Within r2SCAN, quasi-harmonic to first order, cubic Cr4 Ga1 Te8 (F4̄3m, cubic) is found to have a mean linear thermal expansion at 300 K by r2SCAN of 12.3 10⁻⁶/K, a mean linear thermal expansion from 300 to 1000 K by r2SCAN of 12.9 10⁻⁶/K, a mean Grüneisen parameter at 300 K by r2SCAN of 0.99 and a thermal pressure coefficient at 300 K by r2SCAN of 1.42 MPa/K. orthorhombic C2 Ca1 O4 (Pmna, orthorhombic) was studied in r2SCAN, where its volume equals 16 Å³ per atom. orthorhombic Co2 N1 (Pnnm, orthorhombic) was studied in r2SCAN, where its bulk modulus equals 197 GPa. sodalite-type Ca₄Al₆O₁₂S (I4̄3m, cubic) was studied in Boltzmann equation in r2SCAN, where its mean width of the phonons, as a share of their frequency, at 300 K by the Boltzmann equation in r2SCAN equals 1.83 %. Within r2SCAN+U, tetragonal Mo1 Ni1 O6 Sr2 (I4/m, tetragonal) is found to have a net magnetic moment of 0.0 μB per atom. Within r2SCAN, NdTbS3 (Pnma) is found to have a lattice thermal conductivity along a at 300 K by the Boltzmann equation in r2SCAN of 2.49 W/(m K), a lattice thermal conductivity along b at 300 K by the Boltzmann equation in r2SCAN of 4.08 W/(m K), a lattice thermal conductivity along c at 300 K by the Boltzmann equation in r2SCAN of 1.82 W/(m K), a free path beyond which half of the heat is carried at 300 K by the Boltzmann equation in r2SCAN of 24.8 nm, a mean lattice thermal conductivity with one isotope of each element at 300 K by the Boltzmann equation in r2SCAN of 2.81 W/(m K) and a share of the heat-carrying phonons' scattering that is by four-phonon collisions at 300 K by the Boltzmann equation in r2SCAN of 4.3 %. The (0 2 1) facet of monoclinic Hf3 O12 Sn4 Ti1 (Pm, monoclinic) was studied in r2SCAN, where its surface energy equals 0.7 J/m². The (1 0 3) facet of tetragonal Au2 Si2 Tb1 (I4/mmm, tetragonal) was studied in r2SCAN, where its surface energy equals 0.9 J/m².